SevenNet-0 (machine-learned potential) predicts that Ga4Al2N5As [P3m1, #156] has a lowest ω_opt(Γ) (< 0 if imaginary) of 45.44 cm^-1.
EAM (force field) gives Fe3Co2 [I4/mmm, #139] a lowest ω_opt(Γ) (< 0 if imaginary) of 169.5 cm^-1.
SevenNet-0 (machine-learned potential) predicts that CdZnGa4O8 [F-43m, #216] has a lowest ω_opt(Γ) (< 0 if imaginary) of 114.7 cm^-1.
DFT (PBE) gives lithium bismuthate [R-3, #148] (cell parameters taken from LiNbO3) a lowest ω_opt(Γ) (< 0 if imaginary) of 92.22 cm^-1.